DFT results

Compound  Symmetry  Case  Method  Result
Ca2MgO3  Immm  (001) face, 9.8 Å film  HSEsol  ionization potential 4.2 eV
NaLiBe2As2  P-3m1  (11-20) surface, 5.7 Å film  r2SCAN  surface energy 0.8 J/m²
Sn2SiN4  Imma  -  PBEsol  volume 11 Å³ per atom
CdIn2O4  I4_1/amd  magnesium-for-cadmium substitution, 1 in 4  BEEF-vdW  calculated widest gap near the Fermi level 1.405 eV; calculated gap between filled and empty levels 1.405 eV